compound  system  method  remark  Gibbs energy of the fifth transition state relative to the separated reactants (H transfer, 25 °C) [kJ/mol]
H3O⁺-assisted cleavage of the Si–N bond by HF in water for the Si(NH2)3-N(CH3)SiH3 cluster model of SiCN  microsolvated by 3 additional H2O, c(preassociated etchant) = 1 mol/L, associative path  LC-ωPBE-D3(BJ)/SMD//B3LYP-D4  this method missed its lab check; in ωB97M-V/SMD it lies below a neighboring minimum, so is no barrier from that side  -132.3